DFT results

formula	space group	case	functional	remark	work function Φ [eV]
Ti4IrRh	P4/mmm	(101) surface, 11.6 Å film	optB88-vdW	-	2.91
(100)-oriented Cu<sub>4</sub>Ni<sub>4</sub>Pt surface	I4/mmm	15.2 Å thick	r²SCAN	doubtful	4.30
(110)-oriented Sc<sub>4</sub>SrZn<sub>5</sub> surface	P4/mmm	9.6 Å thick	PBEsol	-	3.51
(101)-oriented BiCu<sub>2</sub>Sc<sub>2</sub> surface	P4/mbm	6.7 Å thick	HSE06	-	3.01
Ir2MnTe6	C2/m	(010) surface, 7.9 Å film	HSEsol	doubtful: this k-mesh is coarse for a metal	5.08
(010)-oriented Ge<sub>2</sub>IrPt surface	P2<sub>1</sub>/m	7.4 Å thick	BLYP	-	4.41
(110)-oriented NbPdTi<sub>2</sub> surface	P4/mmm	6.7 Å thick	HSE06	-	4.06
(110)-oriented Ni<sub>4</sub>PdPt<sub>3</sub> surface	P4mm	7.6 Å thick	PBEsol	-	5.33